Simulation summary

Calculations on H2 adsorbed on a full inhibitor layer of methanesulfonic acid (bound by MeSO3H + OH* → CH3SO3* + H2O; 0.7 per nm²) on methylated amorphous SiO2 (a model of SiOCH), with 2.8 Si-CH3 and 1.4 OH per nm² (1.45 nm² cell, gas at 10 Pa) with transition-state theory on HSE06-D3(BJ)//r2SCAN+rVV10 (remark: r2SCAN+rVV10 missed its lab check on layers' densities and losses; one patch of a glass that a learned potential made; the slab may have a lower form) yield a log10 of the equilibrium fractional coverage by the intact molecule, ignoring reactions (250 °C) of -6.6.